formula, symmetry, case, functional, remark, energy of substitution [eV]
MgTaNbO6, P-421m, "Zr at the Nb position, on 1 of 4 sublattice sites", DFT (PBEsol), -, 0.31
Ti8C5, R-3m, "B substituting for C (site 2 of 3), 1 in 10", PET-MAD-S 1.6 (machine-learned potential), -, 1.25
InGa2PAs2, P3m1, "Si substituting for Ga (next to 1 As and 3 P), 1 in 8", PW91, doubtful: it includes the strain energy of another functional's geometry, 1.16
TaVC, P-3m1, "Mo at the vanadium position, on 1 of 8 sublattice sites", PET-OMAD-S (machine-learned potential), -, 0.31
GaAl3P3As, Pmm2, "Hg substituting for Ga, 1 in 4", PBEsol+D3(BJ), doubtful: it includes the strain energy of another functional's geometry, 1.78
Pt2SSe3, P3m1, "P at the S position, on 1 of 4 sublattice sites", DFT-LDA, doubtful: it includes the strain energy of another functional's geometry, 0.28
Sn2SSe3, P3m1, "Nb substituting for Sn (next to 6 Se), 1 in 8", DFT (r2SCAN), doubtful: it includes the strain energy of another functional's geometry, -1.00
Sn2GeSi3N8, Pm, "Bi at the Si position (site 3 of 3), on 1 of 6 sublattice sites", DFT (PBE), -, 5.88
inverse spinel Mg2SnO4, Imma, "Al at the Sn position, on 1 of 4 sublattice sites", PET-OMat-S (machine-learned potential), -, -1.39
Hf2SeTe3, P3m1, "As at the Te position (site 3 of 3), on 1 of 12 sublattice sites", rVV10, -, 0.76
Pb2Bi2Te5, P-3m1, "In at the Pb position, on 1 of 8 sublattice sites", DFT (r2SCAN), doubtful: it includes the strain energy of another functional's geometry, 0.27
Pt2AgZn, P4/mmm, "Au at the Ag position, on 1 of 8 sublattice sites", optB86b-vdW, doubtful: it includes the strain energy of another functional's geometry, 0.01
D022 VAl3, I4/mmm, "In substituting for Al (site 1 of 2), 1 in 27", revPBE, doubtful: it includes the strain energy of another functional's geometry, 1.28
ZrSiC2, R3m, "In at the Si position, on 1 of 7 sublattice sites", DFT (r2SCAN), -, 1.72
willemite-II Si3N4, -, "C at the N position, on 1 of 16 sublattice sites", RPBE, doubtful: it includes the strain energy of another functional's geometry, 2.86
TiSnSe4, P2/m, "P at the Se position (next to 1 Sn and 2 Ti), on 1 of 16 sublattice sites", optB88-vdW, doubtful: it includes the strain energy of another functional's geometry, 1.24